MS-PBEl gives trigonal Au2CrO2 [P-3m1] (+1% biaxial strain parallel to (0001)) (remark: doubtful: the k-mesh, or the interpolation on it, may be too coarse) a magnetic moment of 0.5 μ_B/atom.